Computed values

## TaNbAs2 in Cm
r²SCAN results
near-Fermi-level density of states (DOS, window half-width ≈ 0.2 eV): 0.502 states/eV per atom

## β-molybdenum digermanide in I4/mmm, +1.6% strain along [110], no Poisson relaxation
LDA results
near-Fermi-level density of states (DOS, window half-width ≈ 0.2 eV): 0.251 states/eV per atom
average band velocity magnitude at E_F: 3.767 10⁵ m/s

## Mn2CoPb3 in Cmmm
GGA-PBEsol results
near-Fermi-level density of states (DOS, window half-width ≈ 0.2 eV): 1.012 states/eV per atom
near-E_F spin polarization: -19.85 %
orbital moment of the most magnetic element: 0.066 Bohr magnetons

## Sc4CdCu2Zn in R-3m
r2SCAN+D3(BJ)-ATM results
near-Fermi-level density of states (DOS, window half-width ≈ 0.2 eV): 0.707 states/eV per atom

## Ge1 Pd1 Se4 in P2/m, biaxial ε_∥ = +2%, (100) plane
rev-vdW-DF2 results
near-Fermi-level density of states (DOS, window half-width ≈ 0.2 eV): 0.322 states/eV per atom
E_strained − E_unstrained: 7.343 meV/atom
average in-plane stress (tensile positive): 2.587 GPa

## Al5 Ru2 Ti1 in P2/m, fixed TiNi₂Al₅ cell
HSE12s results
near-Fermi-level density of states (DOS, window half-width ≈ 0.2 eV): 0.458 states/eV per atom

## Au1 Nb4 in Fmmm, uniaxial strain ε = -2.4% along [001]
GGA-PBEsol results
near-Fermi-level density of states (DOS, window half-width ≈ 0.2 eV): 0.925 states/eV per atom
E_strained − E_unstrained: 5.503 meV/atom
σ_uniaxial (tensile > 0): -3.942 GPa

## Hg1 Se1 Si1 in P3m1, at 2 gigapascals
GGA-PBEsol results
near-Fermi-level density of states (DOS, window half-width ≈ 0.2 eV): 0.302 states/eV per atom
average band velocity magnitude at E_F: 8.528 10⁵ m/s